When MoN (molybdenum mononitride) [P6$_3$/mmc] is calculated with DFT-HSE06, the DOS within ~0.2 eV of E$_F$ is 0.284 states/eV per atom. When Ag$_5$Ga$_3$ [C2/m] is calculated with HSE03, the DOS within ~0.2 eV of E$_F$ is 0.239 states/eV per atom. We ran LAK on PdSn [Pnma] (+1.6% uniaxial strain along [010]) and found that its DOS within ~0.2 eV of E$_F$ is 0.229 states/eV per atom. We ran rMS-RPBEl on Y$_3$Zn$_2$Ga [P$\bar{3}$m1] (+2.4% biaxial strain in the (0001) plane, other dimensions held) and found that its DOS within ~0.2 eV of E$_F$ is 0.816 states/eV per atom. We ran vdW-DF-cx on perovskite-type YRh$_3$B and found that its DOS within ~0.2 eV of E$_F$ is 0.704 states/eV per atom. We ran DFT-PBEsol on Pd$_2$CuIn [P4/mmm] and found that its DOS within ~0.2 eV of E$_F$ is 0.210 states/eV per atom and its average electron speed at the Fermi level is 6.204 10⁵ m/s. When PtCu$_3$ [Pmm2] (-3% uniaxial strain along [010]) is calculated with TASK, the DOS within ~0.2 eV of E$_F$ is 0.277 states/eV per atom and the average electron speed at the Fermi level is 7.237 10⁵ m/s. When Ag$_3$InSe$_2$ [R32] is calculated with DFT-PBEsol, the DOS within ~0.2 eV of E$_F$ is 0.140 states/eV per atom.